{"formula": "ordered Sc0.5Al0.5N", "sg": "P4/mmm, tetragonal", "case": "uniaxial [110] strain of +1.2%", "xc": "DFT-PBEsol", "⟨ε_⊥⟩ [%]": -0.277}
{"formula": "B2PSb", "sg": "R3m, rhombohedral", "case": "uniaxial [0001] strain of -1.5%", "xc": "DFT-PBEsol", "⟨ε_⊥⟩ [%]": 0.201}
{"formula": "LaCo2B2", "sg": "I4/mmm, tetragonal", "case": "uniaxial [001] strain of +1%", "xc": "DFT-PBEsol", "⟨ε_⊥⟩ [%]": -0.206}
{"formula": "In2AlN3", "sg": "I-4m2", "case": "+1.2% uniaxial strain along [001]", "xc": "DFT-PBEsol", "⟨ε_⊥⟩ [%]": -0.460}
{"formula": "Li2ZrN2", "sg": "P-3m1, trigonal", "case": "uniaxial [11-20] strain of -1%", "xc": "DFT-PBEsol", "⟨ε_⊥⟩ [%]": 0.208}
{"formula": "wurtzite ZnTe", "sg": "P6_3mc, hexagonal", "case": "uniaxial [0001] strain of +0.8%", "xc": "DFT-PBEsol", "⟨ε_⊥⟩ [%]": -0.176}
{"formula": "CaCN2", "sg": "R-3m, rhombohedral", "case": "uniaxial [0001] strain of +3%", "xc": "DFT-PBEsol", "⟨ε_⊥⟩ [%]": -1.136}
{"formula": "InN", "case": "uniaxial [11-20] strain of +1.2%", "xc": "DFT-PBEsol", "⟨ε_⊥⟩ [%]": -0.390}
{"formula": "HfSiC2", "sg": "P3m1", "case": "-1.6% uniaxial strain along [1-100]", "xc": "DFT-PBEsol", "⟨ε_⊥⟩ [%]": 0.500}
{"formula": "AlBN2", "sg": "R3m, rhombohedral", "case": "uniaxial [0001] strain of +0.5%", "xc": "DFT-PBEsol", "⟨ε_⊥⟩ [%]": -0.081}
{"formula": "AlBNAs", "sg": "R3m", "case": "-1% uniaxial strain along [0001]", "xc": "DFT-PBEsol", "⟨ε_⊥⟩ [%]": 0.128}
{"formula": "hexagonal PdTe", "case": "uniaxial [0001] strain of -1.2%", "xc": "DFT-PBEsol", "⟨ε_⊥⟩ [%]": 0.386}
{"formula": "ordered Mg0.5Cd0.5S", "sg": "P3m1, trigonal", "case": "uniaxial [0001] strain of +3%", "xc": "DFT-PBEsol", "⟨ε_⊥⟩ [%]": -0.932}
{"formula": "D022 TiAl3", "sg": "I4/mmm", "case": "+2% uniaxial strain along [110]", "xc": "DFT-PBEsol", "⟨ε_⊥⟩ [%]": -0.210}
{"formula": "Al3AsSb2", "sg": "P3m1, trigonal", "case": "uniaxial [0001] strain of -1.5%", "xc": "DFT-PBEsol", "⟨ε_⊥⟩ [%]": 0.352}
{"formula": "AlBNP", "sg": "P3m1", "case": "-0.5% uniaxial strain along [11-20]", "xc": "DFT-PBEsol", "⟨ε_⊥⟩ [%]": 0.083}
{"formula": "RuO2", "sg": "P42/mnm", "case": "-1% uniaxial strain along [001]", "xc": "DFT-PBEsol", "⟨ε_⊥⟩ [%]": 0.385}
{"formula": "MgZnO2", "sg": "P-6m2", "case": "+2% uniaxial strain along [1-100]", "xc": "DFT-PBEsol", "⟨ε_⊥⟩ [%]": -0.789}
{"formula": "2H-LiNbS2", "case": "uniaxial [0001] strain of -1.5%", "xc": "DFT-PBEsol", "⟨ε_⊥⟩ [%]": 0.257}
{"formula": "BaAlGeH", "sg": "P3m1, trigonal", "case": "uniaxial [0001] strain of -1.6%", "xc": "DFT-PBEsol", "⟨ε_⊥⟩ [%]": 0.286}
{"formula": "AlB2-type TaB2", "case": "uniaxial [11-20] strain of -3.6%", "xc": "DFT-PBEsol", "⟨ε_⊥⟩ [%]": 0.946}
{"formula": "Li2CN2", "sg": "I4/mmm, tetragonal", "case": "uniaxial [001] strain of -1%", "xc": "DFT-PBEsol", "⟨ε_⊥⟩ [%]": 0.467}
{"formula": "rhombohedral BaTiO3", "case": "uniaxial [0001] strain of +3%", "xc": "DFT-PBEsol", "⟨ε_⊥⟩ [%]": -0.321}
{"formula": "α-Ta2C", "case": "uniaxial [0001] strain of +1%", "xc": "DFT-PBEsol", "⟨ε_⊥⟩ [%]": -0.223}